First-principles data

## orthorhombic Sr<sub>3</sub>MgIn (001) (space group Cmcm), 11.5 Å thick
TM results
work function: 2.88 eV

## MgAl2O4 spinel (space group Fd-3m), Cu substituting for Mg, 1 in 8
PBEsol results
substitution energy: 5.29 eV

## triclinic Bi<sub>4</sub>V<sub>2</sub>O<sub>11</sub> (space group P-1), neutral vanadium on the Bi site (site 2 of 2), 34-atom supercell
LDA results
net spin moment of the cell: 2 μB
largest spin moment on one atom: 1.912 μB

## tetragonal ScHfZr<sub>2</sub> (space group P4/mmm), substitutional Ta on the Hf site, 1-in-8 replacement
mBEEF results
remark: doubtful: it includes the strain energy of another functional's geometry
substitution energy: 0.56 eV

## hexagonal La<sub>2</sub>Pd<sub>2</sub>SiAs (space group P-6m2)
PET-OMAD-S (machine-learned potential) results
remark: without LO-TO splitting
highest zone-center phonon: 267 cm⁻¹

## hexagonal Zr<sub>6</sub>AlGaP (space group P-6)
optB88-vdW results
remark: doubtful: it includes the strain energy of another functional's geometry
energy of mixing from Zr6Al2P and Zr6Ga2P in the P-62m structure: -0.258 meV/atom

## tetragonal HfFeGe (001) (space group I4/mmm), 6.6 Å thick
BEEF-vdW results
theoretical band gap: 0.00 eV

## rhombohedral RbLi2InCl6 (space group R-3), (11-20)-oriented surface, film 12.7 angstroms in thickness
PET-OMAD-S+D3(BJ) (machine-learned potential) results
surface energy: 0.33 J/m²

## orthorhombic NbCo<sub>2</sub>Ni<sub>2</sub>Ag (space group Imm2)
PBEsol results
volume: 12.2 Å³ per atom

## tetragonal MgIn<sub>2</sub>SiO<sub>6</sub> (space group I4/m)
WC results
volume: 10.2 Å³ per atom

## 1T'-tantalum(IV) telluride (space group C2/m), substitutional La on the Ta site (site 2 of 2), with 16.7% lanthanum
HSE03 results
density of states within about 0.4 eV of the Fermi level: 0.456 states/eV per atom

## BaCdOS, (11-20) film, about 8 Å thick (on the ordered crystal's own axes)
PBEsol results
ionization energy: 4.60 eV